Computed values

Compound; Space group; Case; Functional; Remark; Result
Cl on S's site in free-standing monolayer MoS2 (2H) under 4% biaxial tension; -; -; dielectric-dependent range-separated hybrid r2SCAN; "depends on the cell's size; such values missed their lab check"; "transition level above valence band (+1/0) 1.02 eV; transition level below conduction band (+1/0) 0.74 eV; transition level relative to the vacuum level (+1/0) -5.34 eV"
Si-O bond breaking by F⁻(aq) in SiO2 modeled as a SiF3-OSi(OSiH3)3 cluster; -; plus 3 explicit H2O, etchant conc. 1 M, proceeding associatively; PBE0-D3(BJ)/SMD//B3LYP-D4; this method missed its lab check; "Gibbs energy barrier at 25 °C (largest rise from the reactants or any minimum reached first) 39.5 kJ/mol; log10 of the Eyring rate per bond in s⁻¹ (25 °C, 1 mol/L of etchant) 5.9"
Ge; Fd-3m, #227; 90° Shockley partials, Burgers vector 1/6⟨112⟩, line along ⟨110⟩, glide plane (111), core structure: glide set, with the double-period reconstruction, dipole array with cores 20 Å apart; dielectric-dependent r2SCAN hybrid on r2SCAN geometries; not checked against measurements; line energy (core, elastic and stacking fault parts) 0.492 eV/Å
the reaction Ti(NH3)CpCl3* → TiCpCl3* + NH3* on N/Ti-terminated TiN(100); -; -; RPBE//rev-vdW-DF2; -; activation barrier from the adsorbed reactant 0.35 eV
amorphous In-Ga-Zn oxide (In:Ga:Zn = 5:1:3); -; "O atom (bonded to 3 In and 1 Zn; 3.47 Å from the defect) at interstitial H (charge +1; as a hydroxyl; nearest metals In at 2.3 Å, In at 2.5 Å, In at 2.6 Å, Ga at 2.6 Å and In at 3.2 Å)"; r2SCAN; "not checked against measurements; a learned potential made the glass; without the cell's charged background, about 0.2 eV higher per unit of positive charge; with the core hole its sign may differ"; "initial-state O 1s binding-energy shift (relative to its element's mean in the defect-free film) 0.17 eV; initial-state O 1s binding-energy shift (relative to the same atom without the defect) 0.08 eV"
amorphous TiO2 with 4.1 OH per 100 Å² of surface; -; "reaction Ru(tmm)(CO)3 → Ru(tmm)(CO)2* + CO (Ru(tmm)(CO)3 = tricarbonyl(trimethylenemethane)ruthenium) at a full inhibitor layer of butylphosphonic acid (bound by BuPO3H2 + OH* → PC4H10O3* + H2O; 3.4 per nm²), lateral cell area: 1.46 nm²"; r2SCAN+rVV10; one patch of a glass that a learned potential made; "Bader charge of the reacting O atom at the transition state -1.02 e; Bader charge of the reacting Ru atom at the transition state 0.87 e; Bader charge of the reacting C atom at the transition state 1.13 e"
clean Cu(111); -; "Cl atom (bonded to 3 Cu of the surface; one of 2 alike) of reacted Cl2 (split into 2 × Cl (on Cu)), surface coverage 1.14 nm⁻²"; RPBE ΔSCF on r2SCAN+rVV10 geometries; "not checked against measurements; other products may be lower"; core-level Cl 2p3/2 binding-energy shift (relative to Cl bonded to Cl in gaseous Cl2, after adding the adsorbate-free surface's work function) -4.86 eV
gaseous InMe(SH)⁺; -; singlet, cation of: methyl(sulfanyl)indium; ωB97X-D3(BJ); -; "zero-point energy 1.234 eV; lowest harmonic wavenumber 54 cm-1; highest harmonic wavenumber 3196 cm-1"